Calculated properties

Hg<sub>2</sub>Ba<sub>4</sub>AsP<sub>3</sub> (P1), ordered P1 structure with 44% unlike-atom pairs / HSE06 hybrid DFT / calculated density 5.975 g/cm3 / average nearest-neighbor distance 2.886 angstrom / unit-cell edge length a 9.010 angstrom / lattice parameter b 8.928 angstrom / c 9.168 angstrom
Mg4SeSTe2 (Ama2) / HSE06 hybrid DFT / calculated density 3.350 g/cm3 / average nearest-neighbor distance 2.574 angstrom / unit-cell edge length a 8.655 angstrom / lattice parameter b 8.684 angstrom / c 12.22 angstrom
MnTa<sub>2</sub>S<sub>2</sub>Se<sub>4</sub> (P3m1), antiferromagnetic order between adjacent (0001) planes / rev-vdW-DF2 / calculated density 7.025 g/cm3 / average nearest-neighbor distance 2.518 angstrom
GaAgS<sub>2</sub> (R-3m) / r2SCAN meta-GGA / calculated density 5.656 g/cm3 / average nearest-neighbor distance 2.548 angstrom / unit-cell edge length a 3.569 angstrom / c 19.30 angstrom / average distance from the Ga site to its 6 nearest neighbors 2.476 angstrom; vs expt.: GaAgS2 (I-42d): density 4.58 g/cm³
BaSrGe2Se4 (P2/m) / r2SCAN meta-GGA / calculated density 5.065 g/cm3 / average nearest-neighbor distance 2.967 angstrom / unit-cell edge length a 7.451 angstrom / lattice parameter b 4.295 angstrom / c 7.452 angstrom / angle β between the conventional lattice vectors a and c 109.4 °
rocksalt KH / DFT (PBEsol) / calculated density 1.514 g/cm3 / average nearest-neighbor distance 2.802 angstrom / unit-cell edge length a 5.604 angstrom / average distance from the K site to its 6 nearest neighbors 2.802 angstrom; vs expt.: density 1.47 g/cm³ (B1), a = 5.71 Å (rock salt)
Bi<sub>2</sub>CN<sub>2</sub>O<sub>2</sub> (P6<sub>3</sub>/mmc) / r2SCAN meta-GGA / calculated density 7.419 g/cm3 / average nearest-neighbor distance 1.845 angstrom / unit-cell edge length a 3.912 angstrom / c 16.55 angstrom / average distance from the Bi site to its 3 nearest neighbors 2.348 angstrom
Ni<sub>3</sub>Ag<sub>7</sub> (C2/m) / r2SCAN meta-GGA / calculated density 10.18 g/cm3 / average nearest-neighbor distance 2.702 angstrom / unit-cell edge length a 14.19 angstrom / lattice parameter b 3.929 angstrom / c 5.573 angstrom / angle β between the conventional lattice vectors a and c 102.2 °
BiBa<sub>2</sub>Br (R-3m) / HSE06 hybrid DFT / calculated density 5.331 g/cm3 / average nearest-neighbor distance 3.494 angstrom / unit-cell edge length a 5.067 angstrom / c 23.69 angstrom / average distance from the Br site to its 6 nearest neighbors 3.605 angstrom
Fe<sub>3</sub>Si<sub>4</sub> (C2/m), antiferromagnetic order between adjacent (010) planes / r2SCAN meta-GGA / calculated density 5.108 g/cm3 / average nearest-neighbor distance 2.341 angstrom
PbSnIn<sub>2</sub>Ag<sub>8</sub>Sb<sub>4</sub> (Cmmm) / r2SCAN meta-GGA / calculated density 8.479 g/cm3 / average nearest-neighbor distance 2.920 angstrom / unit-cell edge length a 6.356 angstrom / lattice parameter b 11.87 angstrom / c 9.891 angstrom / average distance from the Ag site to its 6 nearest neighbors 2.949 angstrom
SnH<sub>4</sub> (I-43m) / HSE06+D3 / calculated density 2.307 g/cm3 / average nearest-neighbor distance 1.704 angstrom / average distance from the Sn site to its 4 nearest neighbors 1.704 angstrom
Hg3SeTe2 (Cm), Imm2 order / r2SCAN meta-GGA / calculated density 7.724 g/cm3 / average nearest-neighbor distance 2.740 angstrom
RuYH<sub>6</sub> (C2/m) / r2SCAN meta-GGA / calculated density 5.098 g/cm3 / average nearest-neighbor distance 1.771 angstrom / unit-cell edge length a 7.140 angstrom / lattice parameter b 4.667 angstrom / c 4.468 angstrom / angle β between the conventional lattice vectors a and c 120.9 °
BiCuCa (P6<sub>3</sub>mc) / DFT (PBEsol) / calculated density 7.542 g/cm3 / average nearest-neighbor distance 2.820 angstrom / unit-cell edge length a 4.592 angstrom / c 7.539 angstrom / shortest distance between bismuth and a neighbouring atom 2.739 angstrom
GaAu<sub>3</sub>Mn (P2<sub>1</sub>/m), antiferromagnetic order between adjacent (010) planes / DFT (PBEsol) / calculated density 14.79 g/cm3 / average nearest-neighbor distance 2.735 angstrom
BaOsN3 (Pmc21) / r2SCAN meta-GGA / calculated density 6.525 g/cm3 / average nearest-neighbor distance 1.770 angstrom / unit-cell edge length a 4.171 angstrom / lattice parameter b 7.393 angstrom / c 6.100 angstrom / average distance from the Os site to its 3 nearest neighbors 1.851 angstrom
Al<sub>5</sub>P<sub>2</sub>As<sub>3</sub> (Imm2) / r2SCAN meta-GGA / calculated density 3.201 g/cm3 / average nearest-neighbor distance 2.402 angstrom / unit-cell edge length a 3.955 angstrom / lattice parameter b 19.79 angstrom / c 5.590 angstrom / average distance from the As site to its 4 nearest neighbors 2.447 angstrom
Al6N3As2P (Cm) / r2SCAN meta-GGA / calculated density 3.487 g/cm3 / average nearest-neighbor distance 2.030 angstrom / unit-cell edge length a 11.69 angstrom / lattice parameter b 3.503 angstrom / c 9.841 angstrom / angle β between the conventional lattice vectors a and c 114.6 °
PtRaCl<sub>6</sub> (R-3m) / r2SCAN meta-GGA / calculated density 4.920 g/cm3 / average nearest-neighbor distance 2.456 angstrom / unit-cell edge length a 9.498 angstrom / c 8.215 angstrom / average distance from the Pt site to its 6 nearest neighbors 2.333 angstrom
Ni<sub>2</sub>Pt<sub>3</sub>Mn<sub>2</sub> (Cm) / r2SCAN meta-GGA / calculated density 13.83 g/cm3 / average nearest-neighbor distance 2.581 angstrom / unit-cell edge length a 8.752 angstrom / lattice parameter b 2.780 angstrom / c 8.037 angstrom / angle β between the conventional lattice vectors a and c 93.82 °
C12H16Cl2AuN4O2 (P-1, #2) / r2SCAN+D3(BJ) / calculated density 2.319 g/cm3 / average nearest-neighbor distance 1.243 angstrom / unit-cell edge length a 3.798 angstrom / lattice parameter b 7.918 angstrom / c 12.44 angstrom / average distance from the Au site to its 2 nearest neighbors 2.099 angstrom
Cs2RbFeF6 (I4/m), spins alternating (101) planes / DFT (PBEsol) / calculated density 4.478 g/cm3 / average nearest-neighbor distance 2.247 angstrom
AlCoMn<sub>2</sub> (F-43m), under biaxial strain of +1.5% in the (110) plane / r2SCAN meta-GGA / calculated density 6.191 g/cm3 / average nearest-neighbor distance 2.547 angstrom / d<sub>min</sub>(Al–first shell) 2.542 angstrom / maximum distance from Al to its first-shell neighbors 2.607 angstrom / ε<sub>zz</sub> (z normal to the (110) plane) -1.048 %